DFT results

Within SG4, cubic LiZrNiIn (#215) is found to have a density of states within about 0.4 eV of the Fermi level of 0.539 states/eV per atom and an energy relative to the F-43m order of 186.1 meV/atom. cubic ScSi₂ (#225) was studied in WC, where its density of states within about 0.2 eV of the Fermi level equals 0.524 states/eV per atom and its mean Fermi velocity equals 7.224 10⁵ m/s. Within DFT (PBEsol), hexagonal ordered Hf₀.₇₅Ti₀.₂₅P (#187) (ordering with P6̄m2 symmetry, 0% of pairs unlike) is found to have a volume of 16.9 Å³/atom. Within hybrid DFT (HSE06), tetragonal YNi₂Ge₂ (#129) (at the lattice parameters of YPt₂Ge₂) is found to have a density of states within about 0.2 eV of the Fermi level of 0.427 states/eV per atom. Within DFT (r2SCAN), Lu3CuO6 (P-1) (+3% uniaxial strain along [010], other dimensions held) is found to have a mean distance to the nearest neighbour of 2.044 Å, a shortest distance from Cu to its first shell of neighbours of 1.854 Å and a longest distance from Cu to its first shell of neighbours of 1.917 Å. Within DFT (PBEsol), tetragonal Mn₈Ge (#139) (at the lattice parameters of Co₈Ge) is found to have a mean distance to the nearest neighbour of 2.352 Å and a mean distance from the Mn site to its 12 nearest neighbours of 2.459 Å. Within hybrid DFT (HSE06), TaMnCoAl (F-43m) (+2.4% biaxial strain in the (110) plane) is found to have a calculated smallest direct gap of 1.185 eV, an energy relative to the unstrained cell of 21.77 meV/atom and a mean in-plane stress, positive in tension of 10.90 GPa. monoclinic InSnS₃ (#12) was studied in r2SCAN+D3(BJ), where its mean electron effective mass equals 0.30 m_e.